DFT-r2SCAN run on AlIn3P3Sb (space group Pm), -1.2% uniaxial strain along [100] finished: strain-induced change in total energy = 0.703 meV atom⁻¹, uniaxial stress (+ tensile, − compressive) = -0.702 GPa
DFT-PBEsol run on Sr4SnTe5 (space group I4/mmm), +0.75% uniaxial strain along [001] finished: strain-induced change in total energy = 0.533 meV atom⁻¹, uniaxial stress (+ tensile, − compressive) = 0.637 GPa